Calculated properties

With r2SCAN, we obtain for a Ga atom (bonded to 5 O at 1.87 to 2.34 Å) in InGaZnO4 with an amorphous structure (defect-free, quenched sample 5) (remark: such values missed their lab check; a learned potential made the glass) a C_Q(⁷¹Ga) of 23.4 MHz and an EFG asymmetry parameter η of 0.27.